rhombohedral Te4O9 [R-3], Li_Te (6-fold site), 1 in 8 by r2SCAN+rVV10 → total spin moment m_s of the cell 0.999 μ_B, largest atomic spin magnetic moment 0.062 μ_B
orthorhombic AgRbH2Br4 [I222], (0 1 0) facet, 4.0 Å film by DFT (LDA) → computed band gap E_g 3.69 eV